Q: What does HSE give for rock-salt YN in Fm-3m?
A: The calculated E_gap is 1.1 eV.
Measurements on YN (Fm-3m) find a band gap of 1.5 eV.